First-principles data

- La2IrPdP2O2 (P-4m2): DFT-r2SCAN electronic density of states N(E<sub>F</sub>) with SO coupling 0.41 per eV per atom
- monoclinic Na<sub>3</sub>Mn<sub>2</sub>NpS<sub>6</sub> (C2/m): DFT-r2SCAN electronic density of states N(E<sub>F</sub>) with SO coupling 0.39 per eV per atom
- orthorhombic Sr<sub>3</sub>IrIn (Pmmn): DFT-r2SCAN electronic density of states N(E<sub>F</sub>) with SO coupling 0.78 per eV per atom
- Y3Rh2AuIn3 (P-62m): DFT-r2SCAN electronic density of states N(E<sub>F</sub>) with SO coupling 0.71 per eV per atom
- YAgAu2Al2 (P-3m1): DFT-r2SCAN electronic density of states N(E<sub>F</sub>) with SO coupling 0.39 per eV per atom
- BiMnO4 (Cmmm): r2SCAN+U electronic density of states N(E<sub>F</sub>) with SO coupling 0.10 per eV per atom
- cubic YAu<sub>2</sub>Zn (Fm-3m): DFT-r2SCAN electronic density of states N(E<sub>F</sub>) with SO coupling 0.42 per eV per atom
- monoclinic CaBi<sub>2</sub>OsO<sub>8</sub> (P2/m): DFT-r2SCAN electronic density of states N(E<sub>F</sub>) with SO coupling 0.09 per eV per atom
- monoclinic Sn<sub>5</sub>TeSe<sub>5</sub> (C2/m): r2SCAN+rVV10 electronic density of states N(E<sub>F</sub>) with SO coupling 0.42 per eV per atom
- Sc4RhSb (P21/m): DFT-r2SCAN electronic density of states N(E<sub>F</sub>) with SO coupling 0.72 per eV per atom
- LaYPt2Ga2 (P-3m1): DFT-r2SCAN electronic density of states N(E<sub>F</sub>) with SO coupling 0.64 per eV per atom
- La2Pd4Sn3 (Cmce): DFT-r2SCAN electronic density of states N(E<sub>F</sub>) with SO coupling 0.36 per eV per atom